the reaction RuF5* + Si(CH3)3* → RuF4* + SiF(CH3)3* on Ru(0001) was studied in harmonic transition-state theory on RPBE//rev-vdW-DF2 (remark: a lower minimum lies just before the saddle; further bonds break past the saddle), where its log10 of the forward rate constant in s⁻¹ (200 °C, per site at unit coverages) equals 5.5, its log10 of the forward rate constant in s⁻¹ (300 °C, per site at unit coverages) equals 6.8 and its log10 of the forward rate constant in s⁻¹ (400 °C, per site at unit coverages) equals 7.7.